DFT results

| Formula | Symmetry | Case | Functional | Result |
|---|---|---|---|---|
| antiperovskite GaCo3N | - | - | PBEsol | lattice constant a 3.696 Å; density 8.571 g/cm³; mean distance to the nearest neighbour 2.001 Å |
| Mo3WS8 | Cm | +1% uniaxial strain along [001] | PBE+D3(BJ) | lattice constant a 24.05 Å; lattice constant b 3.148 Å; lattice constant c 5.519 Å; density 5.805 g/cm³; mean distance to the nearest neighbour 2.402 Å; shortest distance from S to its first shell of neighbours 2.399 Å |